Q: What does r²SCAN+rVV10 give for Al₂Cl₈Sn(101) surface (C2/c)?
A: The surface energy is 0.11 J/m².